Within DFT-HSE06, an O vacancy in amorphous In-Hf-Zn oxide (In:Hf:Zn = 3:1:2) (23 sampled sites that can trap electrons, Fermi level at the conduction band minimum) (remark: a learned potential made the glass; not checked against measurements) is found to have a share of sites whose stable charge is +2 of 74 % and a share of sites whose stable charge is 0 of 26 %.